{"formula": "spinel MgIn2O4", "sg": "Fd-3m", "case": "at 1.5 GPa", "xc": "HSE06@PBE", "computed bandgap energy [eV]": 3.51}
{"formula": "monoclinic ordered Ge₀.₂₅Si₀.₇₅O₂", "sg": "C2/m", "case": "(100) plane strained biaxially by -0.5%", "xc": "DFT-PBEsol", "a-axis lattice constant [Å]": 8.531, "unit-cell parameter b [Å]": 5.446, "cell length c [Å]": 4.234, "volumetric mass density [g/cm3]": 4.809, "mean NN distance [Å]": 1.775, "shortest Ge–X distance (X in the first shell) [Å]": 1.856}